Compound & Case & Theory & Remark & Result \\
\hline
glassy GeSe & reaction Ge-Se + H2O → Ge-OH + H-Se of one molecule with one Ge-Se bond, at one 2.47 Å bond picked as typical, with the attacked Ge bonded to 2 Se and 2 Ge, and the leaving Se to 3 Ge at angles of 111° and 116° to the bond & r2SCAN+rVV10 & a learned potential made the glass & ΔZPE of the pre-reaction complex (vs. free molecule + bare glass) 0.06 eV; ΔE$_{ZPE}$ at the TS (vs. free gas + empty glass) -0.07 eV; ZPE correction to the reaction energy (from the gas-phase molecule and pristine glass) -0.03 eV \\
amorphous Zn2SiO4 & reaction Si-O + H2 → Si-H + H-O of one molecule with one Si-O bond, at one 1.68 Å bond picked as typical, with the attacked Si bonded to 4 O, and the leaving O to 1 Si and 3 Zn at angles of 87°, 108° and 108° to the bond & r2SCAN+rVV10 & a learned potential made the glass & ΔZPE of the pre-reaction complex (vs. free molecule + bare glass) 0.15 eV \\
amorphous SiOCN containing 11 atomic percent hydrogen (modeled as Si$_{40}$O$_{40}$N$_{18}$C$_{10}$H$_{14}$) & reaction Si-N + H2S → Si-SH + H-N of one molecule with one Si-N bond, a 1.74 Å bond chosen as representative, with 3 O and 1 N on the attacked Si and 1 H and 2 Si on the leaving N, whose other bonds make 107° and 139° with it & r2SCAN+rVV10 & the glass is a bond-switching model & ΔZPE of the pre-reaction complex (vs. free molecule + bare glass) 0.06 eV \\
amorphous organosilicate dielectric (SiCOH) averaging 0.33 methyl groups per silicon atom (simulated as Si$_{30}$C$_{10}$O$_{55}$H$_{30}$) & reaction Si-CH3 + CH3OH → Si-OCH3 + CH4 of one molecule with one Si-CH3 bond, for one representative 1.84 Å Si–C bond, attacked Si coordinated by 3 O and 1 C, leaving C by 3 H and 1 Si, at 109°, 111° and 112° to the breaking bond & r2SCAN+rVV10 & the glass is a bond-switching model & ΔZPE of the pre-reaction complex (vs. free molecule + bare glass) 0.07 eV; ΔE$_{ZPE}$ at the TS (vs. free gas + empty glass) -0.06 eV; ΔE$_{ZPE}$ for the reaction of the free gas with the empty glass, with the by-product removed to the gas phase -0.01 eV \\
glassy InGaZnO$_{4}$ & reaction Zn-O + NH3 → Zn-NH2 + H-O of one molecule with one Zn-O bond, at one 1.95 Å bond picked for a low transition state and for a low product, with the attacked Zn bonded to 4 O, and the leaving O to 2 Zn, 1 Ga and 1 In at angles of 90°, 104° and 157° to the bond & r2SCAN+rVV10 & a learned potential made the glass; other bonds change too & ΔZPE of the pre-reaction complex (vs. free molecule + bare glass) 0.14 eV \\
H-free a-SiO_xC_y with 9 at.% C (cell composition Si$_{42}$C$_{10}$O$_{64}$) & reaction Si-O + HBr → Si-Br + H-O of one molecule with one Si-O bond, one representative site, d(Si–O) = 1.67 Å, ∠Si–O–Si = 131°, attacked Si bound to 3 O + 1 C, leaving O to 2 Si & r2SCAN+rVV10 & the glass is a bond-switching model & ΔZPE of the pre-reaction complex (vs. free molecule + bare glass) 0.05 eV; ΔE$_{ZPE}$ at the TS (vs. free gas + empty glass) 0.12 eV; ZPE correction to the reaction energy (from the gas-phase molecule and pristine glass) 0.16 eV \\
glassy SrTiO$_{3}$ & reaction Ti-O + NH3 → Ti-NH2 + H-O of one molecule with one Ti-O bond, for cleavage of one typical 1.78 Å bond between the Ti under attack (bound to 4 O) and the departing O (bound to 1 Ti and 3 Sr, at 99°, 108° and 133° to that bond) & r2SCAN+rVV10 & a learned potential made the glass; other bonds change too & ΔZPE of the pre-reaction complex (vs. free molecule + bare glass) 0.14 eV \\
P2O5-SiO2 glass with an atomic ratio Si:P of 8:1 (model composition Si$_{32}$P$_{4}$O$_{74}$) & reaction P=O + H2 → P(H)-OH of one molecule with one P=O bond, single site picked for low TS energy, d(P=O) = 1.46 Å, attacked P coordination 4 O, double-bond O coordination 1 P & r2SCAN+rVV10 & the glass is a bond-switching model & ΔZPE of the pre-reaction complex (vs. free molecule + bare glass) 0.10 eV; ZPE correction to the reaction energy (from the gas-phase molecule and pristine glass) 0.27 eV \\